First-principles data

r2SCAN+rVV10 gives KHf20HTe8 [P1] a G of 34 GPa and a tensile modulus of 85 GPa.
r2SCAN predicts that the Fe-Co-Sn compound Fe2CoSn3 [No. 65] has a G of 50 GPa and a tensile modulus of 127 GPa.
r2SCAN gives niobium vanadium oxide (NbVO5) [No. 62] a G of 43 GPa and a tensile modulus of 115 GPa.
r2SCAN predicts that Zr4Mo3C2N2 [No. 139] has a G of 140 GPa and a tensile modulus of 352 GPa.
r2SCAN predicts that titanium platinum gold carbide (Ti12Pt2Au4C9) [No. 12] has a G of 98 GPa and a tensile modulus of 252 GPa.
r2SCAN+rVV10 gives chalcopyrite CuInS2 [No. 122] a G of 26 GPa and a tensile modulus of 71 GPa.
r2SCAN gives magnesium titanium oxide (Mg5Ti3O8) [No. 187] a G of 141 GPa and a tensile modulus of 342 GPa.
r2SCAN gives Hf4AsN4Te [P-6m2] a G of 64 GPa and a tensile modulus of 169 GPa.
r2SCAN+rVV10 gives francium strontium tantalum oxide (Fr2Sr2Ta3O10) [No. 139] a G of 55 GPa and a tensile modulus of 136 GPa.
PBEsol predicts that titanium tantalum silicide (TiTaSi2) [No. 11] has a G of 105 GPa and a tensile modulus of 265 GPa.
r2SCAN+rVV10 gives thorium molybdenum selenide (ThMo6Se8) [No. 148] a G of 53 GPa and a tensile modulus of 134 GPa.
r2SCAN gives BaThSc2PtGeN [No. 129] a G of 36 GPa and a tensile modulus of 91 GPa.